Computed values

* In₂AlP₂Sb (Imm2), +0.75% biaxial strain in the (100) plane: DFT (PBEsol) lowest Γ-point phonon frequency excluding acoustic modes (imaginary reported as negative) 49.13 cm-1
* In₄PAs₃ (P4̄3m), +1.6% uniaxial strain along [111]: DFT (LDA) lowest Γ-point phonon frequency excluding acoustic modes (imaginary reported as negative) 53.33 cm-1
* NiCu₂Al (P2/m): DFT (PBEsol) lowest Γ-point phonon frequency excluding acoustic modes (imaginary reported as negative) 90.11 cm-1
* TaNbC₂ (P4/mmm): PET-OMat-S (machine-learned potential) lowest Γ-point phonon frequency excluding acoustic modes (imaginary reported as negative) 165.9 cm-1
* MgCoO₃ (Pm3̄m): DFT (PBEsol) lowest Γ-point phonon frequency excluding acoustic modes (imaginary reported as negative) -231.2 cm-1
* CuAu-type InGaP₂, +2% biaxial strain in the (001) plane: DFT (PBE) lowest Γ-point phonon frequency excluding acoustic modes (imaginary reported as negative) 81.67 cm-1
* HfSTe, 2D slab, -1% biaxial strain in its plane: DFT (PBEsol) lowest Γ-point phonon frequency excluding acoustic modes (imaginary reported as negative) 90.20 cm-1
* Sc₂AlGaN₄ (Pm): SevenNet-l3i5 (machine-learned potential) lowest Γ-point phonon frequency excluding acoustic modes (imaginary reported as negative) 101.7 cm-1
* CTi₃O₈ (P3m1): SevenNet-l3i5 (machine-learned potential) lowest Γ-point phonon frequency excluding acoustic modes (imaginary reported as negative) -163.7 cm-1
* ZrSiTe (zirconium silicon telluride) (P4/nmm): DFT (LDA) lowest Γ-point phonon frequency excluding acoustic modes (imaginary reported as negative) 88.66 cm-1
* ScInBN3 (P-3m1): DFT (PBE) lowest Γ-point phonon frequency excluding acoustic modes (imaginary reported as negative) -547.3 cm-1
* PdSeS (P2₁/c), -0.5% uniaxial strain along [001]: rVV10 lowest Γ-point phonon frequency excluding acoustic modes (imaginary reported as negative) 30.35 cm-1
* LiRuCd₂ (Fm3̄m): DFT (LDA) lowest Γ-point phonon frequency excluding acoustic modes (imaginary reported as negative) 145.8 cm-1
* TiNbRu2 (P4/mmm), -0.75% uniaxial strain along [110]: DFT (r2SCAN) lowest Γ-point phonon frequency excluding acoustic modes (imaginary reported as negative) 140.7 cm-1
* HfPtSe₄ (P2/m): MACE-MPA-0+D3(BJ) (machine-learned potential) lowest Γ-point phonon frequency excluding acoustic modes (imaginary reported as negative) -57.34 cm-1
* TaAg (P4/nmm): DFT (r2SCAN) lowest Γ-point phonon frequency excluding acoustic modes (imaginary reported as negative) 111.6 cm-1
* Co₂RuSi (Fm3̄m), on the lattice of Co2FeSi: DFT (LDA) lowest Γ-point phonon frequency excluding acoustic modes (imaginary reported as negative) 117.9 cm-1
* NbW₃S₃Se₅ (Pm): GFN1-xTB (tight binding) lowest Γ-point phonon frequency excluding acoustic modes (imaginary reported as negative) 16.71 cm-1
* GeSe2 (I-42d), +4.5% uniaxial strain along [001], other dimensions held: DFT (PBE) lowest Γ-point phonon frequency excluding acoustic modes (imaginary reported as negative) 44.00 cm-1
* NiCuAl₂ (R3m): EAM (force field) (remark: doubtful: it relaxed to a cell whose proportions differ from the given one's by over 8%) lowest Γ-point phonon frequency excluding acoustic modes (imaginary reported as negative) 83.60 cm-1
* Pt₁₀In₂CTe (Pmmm): SevenNet-l3i5 (machine-learned potential) lowest Γ-point phonon frequency excluding acoustic modes (imaginary reported as negative) -242.1 cm-1
* Ta3Al (Pm-3n): EAM (force field) lowest Γ-point phonon frequency excluding acoustic modes (imaginary reported as negative) 74.06 cm-1
* CdHgZn₂S₄ (P3m1): DFT (PBEsol) lowest Γ-point phonon frequency excluding acoustic modes (imaginary reported as negative) 29.34 cm-1
* CoGa2 (P4/mmm): PET-OMat-S (machine-learned potential) lowest Γ-point phonon frequency excluding acoustic modes (imaginary reported as negative) 105.5 cm-1
* CsCaH₃ (cesium calcium hydride) (Pm3̄m), -1% biaxial strain in the (111) plane: DFT (LDA) lowest Γ-point phonon frequency excluding acoustic modes (imaginary reported as negative) 115.8 cm-1, orientationally averaged electronic relative permittivity εr,∞ 3.875, long-wavelength refractive index n∞ averaged over polarisation directions 1.969, refractive index difference ne − no -0.003
* Fe₂Co₄GePb (P4/mmm): PET-OMat-S (machine-learned potential) lowest Γ-point phonon frequency excluding acoustic modes (imaginary reported as negative) 84.45 cm-1
* InGaSeTe (R3m), -1.5% biaxial strain in the (0001) plane: PBE+D3(BJ) lowest Γ-point phonon frequency excluding acoustic modes (imaginary reported as negative) 41.45 cm-1
* CdHgMg₂Se₄ (Pmm2), +1.5% shear strain between [010] and [100]: PET-OMAD-S (machine-learned potential) lowest Γ-point phonon frequency excluding acoustic modes (imaginary reported as negative) 24.75 cm-1
* In₈P₂As₃Sb₃ (P3m1): MACE-MPA-0 (machine-learned potential) lowest Γ-point phonon frequency excluding acoustic modes (imaginary reported as negative) 19.31 cm-1
* cubic zirconium nitride, +2.4% biaxial strain in the (001) plane, other dimensions held: DFT (PBEsol) lowest Γ-point phonon frequency excluding acoustic modes (imaginary reported as negative) 434.3 cm-1
* Bi₂O₃ (bismuth oxide) (P3̄m1): PET-OMAD-S (machine-learned potential) lowest Γ-point phonon frequency excluding acoustic modes (imaginary reported as negative) 62.63 cm-1
* FeVAs2 (P-3m1): PET-OMat-S (machine-learned potential) lowest Γ-point phonon frequency excluding acoustic modes (imaginary reported as negative) 182.7 cm-1